Calculated properties

compound & space group & case & method & remark & result \\
\hline
CdZnGe & #63 & - & PBEsol & doubtful: the cell's symmetry or starting geometry may have kept it from a lower structure & lowest zone-centre optic mode frequency (negative when imaginary) -75.80 cm-1 \\
InGa2Al3As4BiSb & #8 & - & HSE06 & - & harmonic mean of the directional hole effective masses 0.159 mₑ; ΔH_mix relative to InGa2Al3As4Sb2 (Cm) and InGa2Al3As4Bi2 (Cm) 1.447 meV/atom \\
Sn3ZnSe4 & #38 & - & r2SCAN & - & mass density 5.691 g/cc; average nearest-neighbour interatomic distance 2.687 Å; a 4.140 Å; unit cell dimension b 11.51 Å; lattice constant c 9.030 Å; average nearest-neighbor distance at the 4-coordinate Sn site 2.921 Å \\
VWRhPd & #47 & - & PBEsol & - & mean atomic volume 14.0 Å3/atom \\
cubic CsPbCl3 & Pm-3m & - & r2SCAN & - & lowest zone-centre optic mode frequency (negative when imaginary) 12.29 cm-1 \\
cubic BaZrO3 & Pm-3m & +2% uniaxial strain along [001] & PBEsol & - & strain energy 4.725 meV/atom; uniaxial stress (+ tensile, − compressive) 5.279 GPa \\
Sc4GeSe2P & #10 & - & r2SCAN & - & average nearest-neighbor distance at the 6-coordinate P site 2.651 Å \\
Ag2HgSnSe2Te2 & #42 & - & PBEsol & - & mean atomic volume 30.0 Å3/atom \\
MgZnPb2As4 & I-4 & - & PET-OMat-S (machine-learned potential) & - & mean atomic volume 28.9 Å3/atom \\
NbTiSi4 & #38 & - & r2SCAN & - & resistivity ρ at 300 K 31.0 μΩ-cm \\
La2Pt2O3N & Fmmm & - & HSE06 & - & electronic density of states near the Fermi level (within about 0.2 eV) 0.154 states/eV per atom; shear modulus (VRH average) 59.51 GPa; modulus of elasticity (Hill average) 158.8 GPa; Poisson's ratio (Hill) 0.334; polycrystalline longitudinal sound velocity 4.774 km s⁻¹; transverse elastic wave velocity in the polycrystal 2.382 km s⁻¹ \\
TaMo2N3 & #155 & - & HSE06 & - & bulk elastic modulus 384 GPa \\
BaPt2In2 & #139 & - & PBEsol & - & electronic density of states near the Fermi level (within about 0.2 eV) 0.584 states/eV per atom; direction-averaged Drude plasma frequency 5.276 eV; bare in-plane plasma frequency ωp,ab 5.580 eV; unscreened plasma frequency along c 4.610 eV; direction-averaged ρλ 12.38 10⁻¹⁶ Ω m²; basal-plane ρλ 10.73 10⁻¹⁶ Ω m² \\
BaAgZn2Ga & #44 & at 2 GPa & PBEsol & without LO-TO splitting & ω_max(Γ) 188 cm-1 \\
K2ScF5 & #123 & - & r2SCANh & - & computed direct band gap 8.297 eV \\
Heusler TaRu2Al & - & - & PBEsol & - & mean atomic volume 14.4 Å3/atom \\